Calculated properties

crystal & symmetry & system & functional & density of states within about 0.4 eV of the Fermi level [states/eV per atom] \\
\hline
Ti4BiN2S & P-6m2 & Sn substituting for Ti (site 1 of 2), 1 in 16 & DFT-r2SCAN & 0.512 \\